{"compound": "cubic LaPdCu4", "space_group": "F-43m, No. 216", "method": "r2SCAN", "reflectivity at 450 nm [%]": 50, "reflectivity at 550 nm [%]": 55, "reflectivity at 633 nm [%]": 50, "reflectivity at 650 nm [%]": 48}
{"compound": "hexagonal Mn4AlSnC2", "space_group": "P-6m2, No. 187", "method": "r2SCAN", "Bader volume averaged over Mn sites [Å3]": 10.8, "Bader volume averaged over Al sites [Å3]": 14.9, "Bader volume averaged over Sn sites [Å3]": 21.1, "Bader volume averaged over C sites [Å3]": 9.9}
{"compound": "tetragonal BaZn2Al2", "space_group": "I4/mmm, No. 139", "method": "r2SCAN", "reflectance dip wavelength [nm]": 430, "dip reflectance [%]": 52}
{"compound": "monoclinic Mg2TaNbN4", "space_group": "P2/m, No. 10", "method": "r2SCAN", "Bader volume averaged over Mg sites [Å3]": 4.6, "Bader volume averaged over Ta sites [Å3]": 10.2, "Bader volume averaged over Nb sites [Å3]": 10.5, "Bader volume averaged over N sites [Å3]": 13.3}
{"compound": "Fr4AuCl3", "space_group": "Cmmm", "method": "r2SCAN+SOC", "E_g (r2SCAN+SOC) [eV]": 3.33}
{"compound": "monoclinic K3MnCr2Se6", "space_group": "C2/m, No. 12", "method": "HSE06", "calculated minimum vertical gap between the valence and conduction bands [eV]": 0.35}
{"compound": "Cs3SmEr2Se6", "space_group": "C2/m", "method": "r2SCAN+rVV10 shifted to the HSE06 gap", "remark": "4f levels left out", "energy at which direct absorption first reaches 1 per micrometre [eV]": 3.30, "calculated E_onset − E_g [eV]": 0.74, "energy at which direct absorption first reaches 10 per micrometre [eV]": 3.39, "direct absorption coefficient at 589 nm [per μm]": 0.00, "ideal solar conversion efficiency of a 0.5 micron thick PV cell without phonon-assisted absorption [%]": 1.8}
{"compound": "orthorhombic Sr3P", "space_group": "Pnma, No. 62", "method": "r2SCAN+rVV10", "E_f [eV atom⁻¹]": -0.73}
{"compound": "orthorhombic Ba2Gd(CO3)2F3", "space_group": "Pbcn, No. 60", "method": "r2SCAN shifted to the HSE06 gap", "refractive index along the a axis at 589 nm": 1.64, "refractive index along the b axis at 589 nm": 1.60, "refractive index along the c axis at 589 nm": 1.65}
{"compound": "orthorhombic Ba2CaPt", "space_group": "Pnna, No. 52", "method": "r2SCAN", "cell volume per atom [Å3/atom]": 45.3}
{"compound": "monoclinic Ge3F8", "space_group": "P2_1/c, No. 14", "method": "r2SCAN+SOC", "valence-band spin splitting [meV]": 0.00, "VB spin-splitting coefficient α [eV Å]": 0.00, "conduction-band spin splitting [meV]": 0.00, "conduction-band spin-splitting coefficient α [eV Å]": 0.00}
{"compound": "monoclinic RbScGeSe3", "space_group": "P2_1/m, No. 11", "method": "r2SCAN+rVV10", "energy separation between the two highest valence bands [eV]": 0.51}